r²SCAN ΔSCF on r²SCAN+rVV10 geometries predicts that a C atom (in C6H19N3OTa; bonded to 3 H and N; one of 6 alike) of the adsorbed product of the step O-Ta(NMe2)4* + H2O → O-Ta(NMe2)3(OH)* + HNMe2 (earlier: Ta(NMe2)5 binds at O-H and loses NMe2 as HNMe2) on (101) face of alpha-cristobalite SiO2 carrying 4.9 hydroxyls per square nanometre as single silanols (at a coverage of 0.61/nm²) (remark: not checked against measurements; the product may have lower forms) has a core-level C 1s binding-energy shift (relative to C bonded to 3 H and N in gaseous Ta(NMe2)5) of 0.62 eV, an initial-state part of the C 1s shift (relative to C bonded to 3 H and N in gaseous Ta(NMe2)5) of 1.02 eV and a final-state (screening) part of the C 1s shift (relative to C bonded to 3 H and N in gaseous Ta(NMe2)5) of -0.40 eV.
HSE06 ΔSCF on r²SCAN+rVV10 geometries predicts that a C atom (in C5H7O2; bonded to 3 H and C; one of 2 alike) of reacted acetylacetone (enol) (split into C5H7O2 (on Hf) and H (on O)) on hydroxylated monoclinic HfO2(-111) surface (2.3 terminal OH/nm², 2.3 bridging OH/nm²) (at a coverage of 0.76/nm²) (remark: not checked against measurements; other products may be lower) has a core-level C 1s binding-energy shift (relative to C bonded to 3 H and C in gaseous Hacac, 1.50 Å from its heavy neighbour) of -0.52 eV.
r²SCAN ΔSCF on r²SCAN+rVV10 geometries predicts that a C atom (bonded to 3 H and Si; one of 2 alike) of intact adsorbed SiMe2Cl2 on Ru(0001), with a quarter layer of O in hcp hollows (2×2) (coverage 0.99 per nm²) (remark: not checked against measurements; at best metastable, as a reacted form is lower) has a core-level C 1s binding-energy shift (relative to C bonded to 3 H and Si in gaseous SiMe2Cl2, after adding the adsorbate-free surface's work function) of -0.91 eV, an initial-state part of the C 1s shift (relative to C bonded to 3 H and Si in gaseous SiMe2Cl2, after adding the adsorbate-free surface's work function) of 0.67 eV and a final-state (screening) part of the C 1s shift (relative to C bonded to 3 H and Si in gaseous SiMe2Cl2, after adding the adsorbate-free surface's work function) of -1.58 eV.
PBEsol ΔSCF on r²SCAN+rVV10 geometries predicts that a C atom (bonded to 3 H and Al) of intact adsorbed AlMeCl2 on bare Si(100), with buckled dimers (p(2×2)) (coverage 0.85 per nm²) (remark: not checked against measurements; at best metastable, as a reacted form is lower) has a core-level C 1s binding-energy shift (relative to C bonded to 3 H and Al in gaseous AlMeCl2) of -1.35 eV.